Computed values

Formula, Symmetry, Case, Method, Remark, Result
diamond cubic silicon, -, "nearest-neighbor V_Si–Sb_Si pair, charge 0, spin 1/2, about Cs symmetry, nucleus: Si with 4 Si at 2.35 to 2.36 Å, 3.83 Å from the atom with the most spin, mean of 2 alike", PBEsol on HSE06 geometries, the ground state is unsure, Voronoi spin population of the atom 0.034 electrons
4H-silicon carbide, #186, "Mn_Si, 4H polytype, charge -1, spin 2, on the quasi-cubic site of Si, about Cs symmetry, nucleus: Si with 4 C at 1.83 to 1.90 Å, 3.09 Å from the atom with the most spin, mean of 2 alike, the lower in isotropic coupling's size of 2 such", HSE06, -, Voronoi spin population of the atom 0.019 electrons; local s-channel spin population (PAW-sphere projection) 0.003 electrons; p-orbital spin population in the atom's PAW sphere 0.003 electrons; N_d↑ − N_d↓ in the atom's PAW sphere 0.004 electrons
monoclinic HfO2, P21/c, "interstitial B, charge -2, spin 1/2, about C1 symmetry, nucleus: Hf with 7 O at 2.12 to 2.34 Å and 1 B at 2.26 Å, 2.26 Å from the atom with the most spin", HSE06, this charge is never the stable one, Voronoi spin population of the atom 0.036 electrons; p-orbital spin population in the atom's PAW sphere 0.001 electrons; N_d↑ − N_d↓ in the atom's PAW sphere 0.023 electrons
alpha-quartz SiO2, P3221, "C on O's site next to C on Si's site, charge +1, spin 1/2, about C1 symmetry, nucleus: C with 2 O at 1.28 Å and 1 C at 1.45 Å, part of the defect, 1.45 Å from the atom with the most spin", r2SCAN on HSE06 geometries, -, Voronoi spin population of the atom 0.104 electrons
β-silicon nitride, #176, "Au_i, charge 0, spin 1/2, about C3h symmetry, nucleus: Si with 4 N at 1.72 to 1.75 Å, 3.09 Å from the atom with the most spin, mean of 6 alike", PBEsol on HSE06 geometries, -, Voronoi spin population of the atom 0.003 electrons